DFT results

compound & space group & system & functional & remark & result \\
\hline
Mg$_{6}$GeO$_{8}$ & Fm$\bar{3}$m & - & MACE-MPA-0 (machine-learned potential) & - & volume 10.2 Å³ per atom \\
BaNi$_{3}$Si & P4/nmm & lattice parameters set to BaAu$_{3}$Si values & r2SCAN & - & net magnetic moment 0.41 μB per atom \\
Ta$_{3}$Cd$_{2}$ & I4/mmm & - & r2SCAN & - & formation energy 0.18 eV per atom \\
Cd$_{2}$GeS$_{4}$ & I$\bar{4}$2m & - & r2SCAN & - & mean electron effective mass 0.24 electron masses \\
MgHfRh4Zn2 & P4/mmm, #123 & P4/mmm configuration, 100% heteroatomic pairs & r2SCAN & - & lattice constant a 4.343 Å; lattice constant c 6.148 Å; density 10.67 g/cm³; mean distance to the nearest neighbour 2.654 Å \\
Au4ZnCdO8 & F-43m & - & SevenNet-l3i5 (machine-learned potential) & without LO-TO splitting & highest zone-center phonon frequency 495 cm⁻¹ \\
CaPtGe2 & R-3m & on the lattice of BaPtGe2 & r2SCAN & - & calculated band gap 0.00 eV \\
AlGaSSe$_{2}$ & Imm2 & - & PBEsol0 & - & calculated band gap 3.51 eV \\
CoNi$_{7}$B$_{4}$ & Cmm2 & - & PET-OMat-S (machine-learned potential) & without LO-TO splitting & highest zone-center phonon frequency 557 cm⁻¹ \\
SrPt2SiGe & I4mm & - & MACE-MPA-0 (machine-learned potential) & - & lowest optical phonon at the zone centre (negative if imaginary) 25.02 cm⁻¹ \\
Co3RuNi4Si4 & P-1 & - & HSE06 & doubtful: the cells may be in different spin or electronic states, so their differences needn't come from the stated change & density of states within about 0.4 eV of the Fermi level 0.497 states/eV per atom \\
Pt$_{3}$CuAl$_{2}$ & P3m1 & lattice parameters set to Ni$_{3}$CuAl$_{2}$ values & LDA & - & density of states within about 0.2 eV of the Fermi level 0.435 states/eV per atom \\